Calculated properties

Formula, Symmetry, Case, Functional, N↑ − N↓ summed over all Hf atoms [electrons], N↑ − N↓ summed over all Nb atoms [electrons], N↑ − N↓ summed over all O atoms [electrons]
monoclinic hafnium oxide, P21/c, "complex of Nb replacing Hf and an O vacancy, charge 0, spin 1/2, on the O site with 4 Hf at a mean 2.20 Å, about C1 symmetry", DD-PBE0 on HSE06 geometries, 0.02, 0.79, 0.19